clean Ni(111), ordered monolayer of the alcohol C10H5F17O (R-OH → RO* + ½ H2, R = 1H,1H,2H,2H-perfluorodecyl), 1-molecule cell, 2.75 molecules/nm² by optB88-vdW on rev-vdW-DF2 geometries (remark: not checked against measurements; uncertain by about 0.2 μB) → change in the ferromagnetic slab's spin moment on coating 0.0 μB per molecule